First-principles data

At the r2SCAN+rVV10 level, t-phase ZrO2 (P42/nmc) with 12.5% Ho (cation-site basis) and 3.12% compensating O vacancies (O-site basis) (unstressed, disorder represented by a single Zr28Ho4O62 quasirandom cell) shows an average Bader charge of Ho of 2.23 e, an average Bader charge of Zr of 2.69 e and an average Bader charge of O of -1.36 e.